First-principles data

Within PBEsol+SOC, Co6In2CN (#225) (remark: doubtful: it includes the strain energy of another functional's geometry) is found to have an energy of mixing from Co3InN and Co3InC in the Pm-3m structure of 14.65 meV/atom.